compound	case	functional	remark	result
surface reaction SiH2I2_ad → SiH2I_ad + I_ad on Si-terminated WSi2(112) (tetragonal phase) in the presence of 8.0 coadsorbed Cl per nm²	periodic surface cell of 1.24 square nanometres	RPBE//rev-vdW-DF2	the surface itself rearranges; the layer rearranges into a higher form than its reference, and a lower one may exist; the layer has a lower arrangement that the search missed; counts from the reactant's rearranged layer; the top may be too high, as its layer is in a higher form than the reactant's; may include a further rebuilding of the surface; no saddle, and the path may rise further	height of the proposed path's energy maximum above the individually adsorbed products 2.54 eV
AlH(CH3)2* → AlH(CH3)* + CH3* on Cl-precovered (5.9 nm⁻²) Al/Rh-terminated RhAl(110)	periodic surface cell of 1.01 square nanometres	RPBE//rev-vdW-DF2	the layer rearranges into a higher form than its reference, and a lower one may exist; no saddle, and the path may rise further	height of the proposed path's energy maximum above the individually adsorbed products 0.51 eV; apparent activation energy along the proposed path, relative to the reactant in the gas phase -0.56 eV
surface reaction N2O_ads → NO_ads + N_ads on Mo(110) with 10.7 × 10¹⁴ cm⁻² of preadsorbed O	periodic surface cell of 1.12 square nanometres	optB88-vdW//rev-vdW-DF2	the same calculation in rev-vdW-DF2 missed its lab check on clean surfaces' barriers; the layer rearranges into a higher form than its reference, and a lower one may exist; the layer has a lower arrangement that the search missed; the barrier may be far too high, as the path may not begin at the reactant's lowest pose; the barrier may be far too high, as the top wasn't joined to the reactant; no saddle, as the path falls straight to the products	height of the proposed path's energy maximum above the individually adsorbed products 2.92 eV